Simulation summary

slab model of the antipolar orthorhombic Pbca HfO2 (001) surface (free-standing, 6 cation layers), hkl with respect to a = 10.0 Å, b = 5.2 Å, c = 5.0 Å, bare surfaces, 1 Ti on Hf sites per 52 Å² supercell, dopants in the first cation layer | r²SCAN+rVV10 (remark: not checked against measurements; the k-mesh can miss a band edge) | ionisation energy at the face closer to the dopants: 6.53 eV | far-side ionization potential (IP): 7.08 eV | E_vac − E_CBM at the surface near the dopants: 3.24 eV | EA (far face): 3.79 eV | theoretical E_g (counting any surface states): 3.3 eV
M-phase (P21/c) Hf0.5Zr0.5O2 (011) film with 8 layers of metal ions and vacuum on both sides, layered Hf/Zr ordering, 1 adsorbed NH3 per face, 38 Å² surface cell | r²SCAN+rVV10 (remark: the same calculation in HSE06 missed its lab check; sensitive to the arrangement of H; the k-mesh can miss a band edge) | bulk-referenced ionization potential on the side with the higher vacuum level: 6.15 eV | ionization energy (IE) from the bulk VBM to the lower of the two faces' vacuum levels: 6.12 eV